DFT results

Hf2MoPt (space group Fm-3m) by revTPSS → density of states within about 0.4 eV of the Fermi level 0.413 states/eV per atom
trigonal HfP2O6Cl2 (space group P-3m1) by rev-vdW-DF2 → formation energy -2.45 eV/atom
orthorhombic BiTiHf (space group Pnma), neutral Bi antisite on the Hf site, calculated in a cell of 24 atoms by SOGGA11 → density of states within about 0.4 eV of the Fermi level 0.827 states/eV per atom
tetragonal In6Rh4La (space group I-42m) by PET-MAD-S 1.6 (machine-learned potential) → formation energy -0.53 eV/atom
tetragonal NiCo2(101) slab (space group I4_1/amd), film thickness 10.3 Å by r2SCAN+rVV10 → density of states within about 0.2 eV of the Fermi level 0.917 states/eV per atom, spin polarisation near the Fermi level -62.72 %, largest spin moment on one atom 2.092 μB
monoclinic Ga2Ir3La3 (space group P2_1/m), neutral Ga antisite on the Ir site (8-fold site), calculated in a cell of 32 atoms by r2SCAN → density of states within about 0.4 eV of the Fermi level 0.620 states/eV per atom
orthorhombic GaAlCu6Zr4 (space group Fmm2) by r2SCAN → density of states within about 0.4 eV of the Fermi level 0.606 states/eV per atom, energy of mixing from Zr2Cu3Ga and Zr2Cu3Al in the Fmmm structure 0.952 meV/atom
Zr4Co (space group Ibam), (010) surface, 18.9 Å film by LDA → work function 2.88 eV